| Compound | System | Theory | Remark | Result |
|---|---|---|---|---|
| H-covered Si(001)-2×1 | band of the wag of SiH2 bonded to two Si (2 modes per cell) at the reacting site before the step H* + H* → H2(g) (with both atoms from the first of two neighbouring top atoms that aren't dimerised (SiH-H and SiH-H); each site atom also has an outer H), 2.4 nm² cell | r2SCAN+rVV10 | - | intensity-weighted harmonic frequency ΣI_iω_i/ΣI_i 662 cm⁻¹; harmonic vibrational frequency upon H-to-D isotopic substitution 502 cm⁻¹ |
| α-cristobalite SiO$_2$(101) surface with 4.9 single silanol groups per nm² | band of the Hf-O stretch of OH bonded to Hf (mixed with the Zr-O stretch of O bonded to Hf and Zr; one mode per cell) at the reacting site after the step Hf-O-H* + ZrCl4 → Hf-O-ZrCl3* + HCl (earlier: HfCl4 binds at O-H and loses Cl as HCl, then H2O replaces the grafted group's Cl with OH, releasing HCl (three times)), 1.6 nm² supercell | r2SCAN+rVV10 | such values missed their lab check in r2SCAN+rVV10; the product may have lower forms | harmonic vibrational wavenumber ν̃ 637 cm⁻¹; harmonic vibrational frequency upon H-to-D isotopic substitution 623 cm⁻¹ |